Within DFT-PBEsol, Ga4PAs2Sb (Pmm2) is found to have a lowest optical phonon at the zone centre (negative if imaginary) of 55.39 cm⁻¹.
SnSi (F-43m) (-4.5% biaxial strain in the (111) plane, other dimensions held) was studied in PET-MAD-S 1.6+D3(BJ) (machine-learned potential), where its lowest optical phonon at the zone centre (negative if imaginary) equals 381.8 cm⁻¹.